DFT results

the reaction CH3CH2OH* → CH3CHOH* + H* on Rh(111) precovered with 1.9 acac per nm², 1.57 nm² cell, acac: acetylacetonate by harmonic transition-state theory on optB88-vdW//rev-vdW-DF2 (remark: the same calculation in rev-vdW-DF2 missed its lab check on clean surfaces' barriers) => log10 of the forward rate constant in s⁻¹ (200 °C) 3.9, log10 of the forward rate constant in s⁻¹ (300 °C) 5.5, log10 of the forward rate constant in s⁻¹ (400 °C) 6.5, log10 of the backward rate constant in s⁻¹ (300 °C, per site at unit coverages) 7.8